compound & symmetry & case & functional & remark & result \\
\hline
bond scission in SiBr2N(CH3)2* giving N(CH3)2* and SiBr2* on C49-TiSi2(021) terminated by Si atoms (lattice constants a < c < b) & - & - & harmonic transition-state theory on RPBE//rev-vdW-DF2 & - & base-10 logarithm of the forward reaction rate constant in s⁻¹ at 200 °C 8.9; base-10 logarithm of the forward reaction rate constant in s⁻¹ at 300 °C 9.7; base-10 logarithm of the forward reaction rate constant in s⁻¹ at 400 °C 10.2; log10 of the site-normalized backward rate constant in s⁻¹ at unit coverages, 300 °C 6.6 \\
gaseous Ru(EtCp)Et(CO)2⁻ & - & doublet, anion of: dicarbonyl(ethyl)(ethylcyclopentadienyl)ruthenium & ωB97X-D3(BJ) & - & shortest Ru–C bond length (central atom to ligand) 1.809 Å; largest Ru–C separation between centre and ligand 2.381 Å; smallest C–Ru–C valence angle 86 degrees; widest C–Ru–C angle 92 degrees; smallest C-Ru-EtCp angle 122 degrees; largest C-Ru-EtCp angle 132 degrees \\
reactant complex of the gas-phase protolysis Al(CH3CH(CH3)O)(CH3)2 + HCOOH → Al(CH3CH(CH3)O)(HCOO)(CH3) + CH4 & - & multiplicity = 1 & ωB97X-D3(BJ) & - & entropy change from the isolated reactants at 298 K and 1 bar -189.8 J/(mol K); total Hirshfeld charge of the reactant 1 fragment -0.23 e \\
Hf(HBr)(NH)Br3 adsorbed on Hf/N-terminated HfN(100) & - & - & optB88-vdW//rev-vdW-DF2 & the same calculation in rev-vdW-DF2 missed its lab check; the program warned about an electronic state & formation energy w.r.t. Hf(s) + HBr(g) + NH3(g) + H2(g) -10.09 eV \\
amorphous HfO2 with 6.7 OH/nm² & - & hexafluoroacetylacetone (enol) adsorbed, A = 1.19 nm² per cell & transition-state theory on HSE06-D3(BJ)//r²SCAN+rVV10 & not checked against measurements; one patch of a glass that a learned potential made & Ea(molecular desorption, 250 °C) in the Arrhenius rate law 0.98 eV; log10 of the molecular desorption rate constant in s⁻¹ at 150 °C 6.4; log10 of the molecular desorption rate constant in s⁻¹ at 250 °C 8.6; log10 of the molecular desorption rate constant in s⁻¹ at 350 °C 10.1; log10 of the molecular desorption rate constant in s⁻¹ at 450 °C 11.2 \\
amorphous InGaZnO4 with OH (rearranged, 3.4 HCl adsorbed per nm²) & - & surface area of 1.16 nm² per cell & r²SCAN+rVV10 & a rebuilt layer, which a real surface needn't reach; one patch of a glass that a learned potential made & change in vacuum level on surface modification, aligned to the potential in the slab interior 1.26 eV \\
hexafluorobutadiene adsorbed on bare α-Al2O3(0001) & - & coverage 0.73 per nm², intact & ωB97M-V//r²SCAN+rVV10 & not checked against measurements & adsorbate binding energy Eb (more negative = stronger binding) -1.47 eV \\
reactant-complex minimum along the gas-phase reaction coordinate for MoO2Cl2 + C6H5OH → MoO(OC6H5)(OH)Cl2 & - & singlet; second reactant: a molecular model of a phenolic hydroxyl; surface modeled: an oxidised carbon mask, or a resist & PBE0-D3(BJ)//ωB97X-D3(BJ) & not checked against measurements & H_rel (298 K, separated reactants as zero) -27.9 kJ/mol \\
RuAl & Pm-3m & freestanding 1.05-nm-thick (110)-oriented thin film, 5 monolayers, 300 K, transport along [001] & PBEsol + non-self-consistent spin-orbit coupling on rescaled r²SCAN geometries & not checked against measurements; functionals differ widely on its moments & ballistic-limit G/W 15.8 G₀/nm; conductance per unit cross-section in the ballistic limit 1.16 ×10¹⁵ S/m²; (G_bal/A)/(G_bal/A)_bulk 0.919; conductivity relative to bulk at the same constant relaxation time 0.650 \\
pair of neutral Fe and Ag atoms in vacuum & - & head-on impact, CM-frame energies, lowest electronic state obtained & scalar-relativistic Hartree-Fock & not checked against measurements & internuclear separation at closest approach for E = 1 eV 2.149 Å; internuclear separation at closest approach for E = 3 eV 1.933 Å; internuclear separation at closest approach for E = 10 eV 1.643 Å; internuclear separation at closest approach for E = 30 eV 1.376 Å; internuclear separation at closest approach for E = 100 eV 1.073 Å; internuclear separation at closest approach for E = 300 eV 0.823 Å \\
gas-phase reaction Ir(MeCp)(cod) + NH3 → Ir(NH2)(cod) + MeCpH & - & cod: 1,5-cyclooctadiene & PBE0-D3(BJ)//ωB97M-V & not checked against measurements; the saddle lies below the separated products; the barrier from the reactants' complex may be much higher & one-step enthalpic barrier at 298 K, measured from the isolated reactants 125.4 kJ/mol \\
Ir(111)-(2×2)-O (θ = 1/4, fcc sites) & - & C atom (in CO; bonded to O, and to Ir of the surface) of reacted CoCp(CO)2 (split into C6H5CoO (on Ir) and CO (on Ir)), at a coverage of 0.98/nm² & PBEsol ΔSCF on r²SCAN+rVV10 geometries & not checked against measurements; other products may be lower & ΔEB(C 1s) relative to C bound to O and Co in CoCp(CO)2 gas after adding Φ of the adsorbate-free surface -0.93 eV \\
gaseous ZrCl(OEt) & - & name: chloro(ethoxo)zirconium & r²SCAN-D4//ωB97X-D3(BJ) & the singlet is spin-contaminated, so the true gap may differ much; a ground state's spin is unsure & E(singlet) − E(triplet) 0.12 eV \\
bare Rh(111) & - & Cl atom (in Cl4Mo; bonded to Mo, and to Rh of the surface; one of 2 alike) of the adsorbed product of the step MoCl5 → MoCl4* + Cl*, coverage 1.01 per nm² & r²SCAN ΔSCF on r²SCAN+rVV10 geometries & not checked against measurements; the product may have lower forms & ΔBE(Cl 2p3/2) vs. Cl bonded to H in HCl(g) (adsorbate-free surface work function Φ added) -3.86 eV; Cl 2p3/2 initial-state shift vs. H-bound Cl in HCl(g), adsorbate-free surface work function added 0.48 eV; screening term in ΔEB(Cl 2p3/2) relative to H-bound Cl in HCl(g), with the adsorbate-free work function φ added to the Fermi-referenced EB -4.34 eV \\
N2H4* → 2 NH2* on F-precovered Mo(110) (10.7 F/nm²) & - & 1.12 nm² cell & optB88-vdW//rev-vdW-DF2 & the same calculation in rev-vdW-DF2 missed its lab check on clean surfaces' barriers; the layer has a lower arrangement that the search missed; any barrier to entering the layer is left out & apparent activation energy relative to the gas-phase reactant -1.49 eV \\
carbon-bridged OSG (SiCOH) with bridging CH2:O = 1:3 (model Si32C16O48H32) & - & one NH3 molecule, guest at the transition state in a single cell's bottleneck, centred 1.92 Å from the closest atom of the undisturbed network, shortest nonbonded contact H···H = 1.93 Å & r²SCAN+rVV10 & the glass is a bond-switching model; a lower path may be missing; the top is approximate, as no saddle converged & overall charge on the molecule by Bader partitioning 0.05 e; longest molecular bond length 1.023 Å; maximum atomic displacement of the glass 1.57 Å; strain energy stored in the glass 1.43 eV \\
LiNi2Si & Fm-3m & - & PBEsol & not checked against measurements & ρ₀λ figure of merit in the constant-mean-free-path approximation 6.26 ×10⁻¹⁶ Ω m² \\
substitutional B on one Si site 2.5 Å below the Si-terminated (112) surface of tetragonal WSi2 & - & - & BEEF-vdW on rescaled rev-vdW-DF2 geometries & the same calculation in rev-vdW-DF2 missed its lab check on pure metals & B-on-Si defect formation energy E_f (chemical potentials: gas-phase BH3 − 3/2 H2 for B, elemental solid for Si) 0.12 eV; segregation energy E_seg with respect to the same type of site at a depth of 4.4 Å (negative if this site is favoured) -0.67 eV \\
the gas-phase dissociative ionization e⁻ + AlHBr → AlH⁺ + Br + 2 e⁻ & - & - & B2GP-PLYP-D3(BJ)//ωB97X-D3(BJ) & not checked against measurements & Eth (thermochemical, 0 K) 11.11 eV \\
gas-phase oxidative addition Ru(PhEt) + NH3 → RuH(PhEt)(NH2) & - & PhEt: ethylbenzene & r²SCAN-D4//ωB97X-D3(BJ) (ωB97X-V for some structures) & the same calculation in ωB97M-V missed its lab check on activation energies & 298 K activation enthalpy for the singlet channel measured from the separated-reactant asymptote -12.6 kJ/mol \\
Si(001)-(2×1):H surface & - & band of the Ge-H stretch of GeH bonded to Ge and two Si (2 modes per cell) at the reacting site after the step H* + H* → H2(g) (with one atom from each of two neighbouring top atoms that aren't dimerised (GeH-H and GeH-H); each site atom also has an outer H), in-plane cell area of 2.4 nm² & PBEsol & not checked against measurements; the product may have lower forms; rough, from few k-points & integrated IR absorption intensity per cell, summed over both in-plane polarisations 76 km/mol \\
a-Ga2O3 & - & Ga atom (bonded to 4 O; 3.05 Å from the defect) at interstitial H (charge -1; as a hydroxyl; nearest metals Ga at 2.5 Å, Ga at 2.6 Å, Ga at 2.6 Å, Ga at 2.7 Å and Ga at 3.0 Å) & LAK on r²SCAN geometries & such values missed their lab check; a learned potential made the glass; metals trap two of the electrons, and in HSE06 such forms are almost never as stable as charge +1 & NQCC C_Q for Ga-71 -17.0 MHz \\
a-In–Ga–Zn–O with cation ratio In:Ga:Zn = 4:2:3 & - & O vacancy (charge +1; the missing O was bonded to 1 In, 1 Ga and 1 Zn; nearest metals Ga at 1.7 Å, Zn at 1.9 Å, In at 2.1 Å, In at 3.2 Å and Ga at 3.3 Å) & r2SCAN & not checked against measurements; a learned potential made the glass; this form is never the stable one in HSE06 & standard deviation of the complete electron paramagnetic resonance line shape from hyperfine coupling to indium, gallium and hydrogen nuclei 88.5 mT; rms width of the whole ESR spectrum from In, Ga and H hyperfine coupling with the dominant nucleus omitted 10.2 mT; effective fraction of the ~170-atom cell over which the spin is delocalised (participation ratio) 0.040 \\
a-In–Ga–Zn–O with cation ratio In:Ga:Zn = 5:1:6 & - & hydroxyl's O at interstitial H (charge -1; with two electrons trapped on metals) & LAK ΔSCF on r²SCAN geometries & a learned potential made the glass; most sites may ionize in a larger cell; some sites aren't minima in HSE06; most sites include a lasting rearrangement of the glass; most sites are probably less stable than at charge +1 & intersite spread in the chemical shift of the O 1s photoelectron binding energy (1σ, 16 sites) 0.60 eV \\